Simulation summary

Crystal; Symmetry; Method; Modulus of elasticity in shear [GPa]; Young's modulus (Y) [GPa]
Sc₅Si₆; Cmmm, orthorhombic; DFT-r2SCAN; 70; 172
Ti4CN2; Cmcm; DFT-r2SCAN; 155; 384
TaMn₂B₄; Immm, orthorhombic; DFT-r2SCAN; 217; 511
Hf₂Cd; I4/mmm, tetragonal; DFT-r2SCAN; 48; 122
Mg₃SeS₂; Immm, orthorhombic; r2SCAN+rVV10; 55; 132
ZrPd; Cmcm; DFT-r2SCAN; 37; 101
Zn2PbSiP4; I-4; DFT-r2SCAN; 45; 114
LiMnCl₃; C2/m, monoclinic; DFT-r2SCAN; 16; 40
Zn₂SnGeN₄; Pc, monoclinic; DFT-r2SCAN; 84; 216
BaSr₃Zr₄O₁₂; Pm, monoclinic; DFT-r2SCAN; 87; 220
alpha-Ta₃Ge; -; DFT-r2SCAN; 78; 208
HoFe₃Ge₂; P6₃/mmc, hexagonal; DFT-r2SCAN; 58; 150
MgFeGaO₄; P4₁22, tetragonal; r2SCAN+U; 95; 245
Ca₁₀Al₆Ge₉; R3̄m, rhombohedral; DFT-r2SCAN; 40; 95
YIrGe₂; Immm, orthorhombic; DFT-r2SCAN; 61; 158
KNaSO4; P3m1; r2SCAN+rVV10; 24; 62
Ta2NiRh5; Pbam; DFT-r2SCAN; 145; 371
Cu₂BeGeS₄; I4̄2m, tetragonal; DFT-r2SCAN; 44; 113
MgIn₂Te₄ (magnesium indium telluride); I4̄, tetragonal; DFT-r2SCAN; 14; 35
Y2Co3Ga9; Cmcm; DFT-r2SCAN; 76; 188
IrIn2; Fddd; DFT-r2SCAN; 37; 100
MnFeGa; P6₃/mmc, hexagonal; DFT-r2SCAN; 80; 203
double perovskite strontium yttrium tantalate; -; r2SCAN+rVV10; 81; 206
Sr₃Pd₃Sn; Cmcm, orthorhombic; r2SCAN+rVV10; 20; 53